| Formula | Space group | System | Functional | Remark | Highest phonon wavenumber at q = 0 (without LO–TO splitting) [cm⁻¹] |
|---|---|---|---|---|---|
| PbSnSSe | R-3m, rhombohedral | - | DFT (r2SCAN) | without LO-TO splitting | 226 |
| monoclinic hafnium zirconium titanium sulfide HfZrTiS6 | Cm | +2.4% uniaxial strain along [010] | r2SCAN+D3(BJ) | without LO-TO splitting | 352 |
| ordered GaP<sub>0.8</sub>As<sub>0.2</sub> | I-4m2, tetragonal | - | DFT (LDA) | without LO-TO splitting | 388 |
| SrZnSi | P63/mmc | - | rev-vdW-DF2 | without LO-TO splitting | 281 |
| CuInSSe | I212121 | - | DFT (PBEsol) | without LO-TO splitting | 298 |
| ordered CdSe<sub>0.25</sub>Te<sub>0.75</sub> | P4/mmm, tetragonal | - | DFT (PBEsol) | without LO-TO splitting | 139 |
| ordered HgSe<sub>0.75</sub>Te<sub>0.25</sub> | Cm, monoclinic | - | optB88-vdW | without LO-TO splitting | 161 |
| InGaAl3P5 | Imm2 | - | DFT (PBEsol) | without LO-TO splitting | 460 |